Simulation summary

PET-MAD-S 1.6 (machine-learned potential) predicts that hexagonal LaPd5 [P6/mmm] (-3% isotropic strain within the (0001) plane) has a total energy per atom referenced to zero strain of 25.88 meV/atom and a mean in-plane stress (negative in compression) of -7.912 GPa.
GFN1-xTB (tight binding) gives hexagonal ZrMoS4 [P-6m2] (uniaxial strain ∥ [0001]: +0.8%) (remark: doubtful: it relaxed to a cell whose proportions differ from the given one's by over 8%) a total energy per atom referenced to zero strain of 0.234 meV/atom and a longitudinal stress in uniaxial tension (+) or compression (−) of 0.542 GPa.
LDA gives monoclinic TlInN2 [Cm] (under +4.5% shear between [001] and [010]) a total energy per atom referenced to zero strain of 4.646 meV/atom and a tangential stress of 2.054 GPa.
PBE predicts that rhombohedral BaCeO2F2 [R3m] (-1% isotropic strain within the (10-10) plane) has a total energy per atom referenced to zero strain of 1.179 meV/atom and a mean in-plane stress (negative in compression) of -0.933 GPa.
PBE+D3 predicts that orthorhombic LiC [Immm] (+1.2% isotropic strain within the (001) plane) has a total energy per atom referenced to zero strain of 1.209 meV/atom and a mean in-plane stress (negative in compression) of 1.486 GPa.
PBE predicts that beta-PtO2 [Pnnm] (-1.2% biaxial strain in the (001) plane) has a total energy per atom referenced to zero strain of 3.924 meV/atom and a mean in-plane stress (negative in compression) of -4.434 GPa.
PBE+D3 predicts that trigonal Cd4Hg2SSe5 [P3m1] (+0.8% isotropic strain within the (11-20) plane) has a total energy per atom referenced to zero strain of 0.604 meV/atom and a mean in-plane stress (negative in compression) of 0.470 GPa.
LDA predicts that Na3Pb2 [C2/m] (+4.5% shear strain between [001] and [010]) has a total energy per atom referenced to zero strain of 2.133 meV/atom and a tangential stress of 0.508 GPa.